We ran DFT (r2SCAN) on a neutral Te-on-Cd antisite (site 4 of 4) in Cd4Zn4S7Te in Pm (32-atom cell, from the pure elements) and found that its formation energy is 3.38 eV.
When a (11-20)-oriented ordered CsYS1.5Te0.5 surface in P3m1, no. 156 (4.1 Å film) is calculated with DFT-PBEsol, the ionization potential is 4.76 eV.
When a (001) film of Nb2W (about 10 Å thick, with Mo for the outermost Nb) is calculated with optPBE-vdW, the density of states within about 0.2 eV of the Fermi level is 1.481 states/eV per atom.
We ran rev-vdW-DF2 on ordered Ga0.75Al0.125In0.125Se0.5S0.5 in Cm, no. 8 and found that its density is 4.348 g/cm³, its mean distance to the nearest neighbour is 2.415 Å, its lattice constant a is 32.53 Å, its lattice constant b is 3.724 Å, its lattice constant c is 6.459 Å and its β of the conventional cell is 101.4 °.
We ran PET-MAD-S 1.6 (machine-learned potential) on Ba3RaF8 in Pm-3m, no. 221 and found that its bulk modulus is 59 GPa.
We ran r2SCAN+D3(BJ) on a two-dimensional (2D) nanosheet of HfSSe in C2/m, no. 12 (3 layers) and found that its theoretical smallest direct gap is 1.082 eV.
When a neutral Ir vacancy (V_Ir) (11-fold site) in HfIr6Si4 in P-6m2, no. 187 (33-atom cell) is calculated with DFT (r2SCAN), the density of states within about 0.4 eV of the Fermi level is 0.316 states/eV per atom.
We ran PBEsol+D3 on SrMgSe2 in R-3m, no. 166 and found that its hole mass (harmonic mean over directions) is 0.355 m_e, its shear modulus (Hill average) is 33.89 GPa, its Young's modulus (Hill average) is 84.70 GPa, its elastic constant C11 is 96.71 GPa and its elastic constant C12 is 34.95 GPa.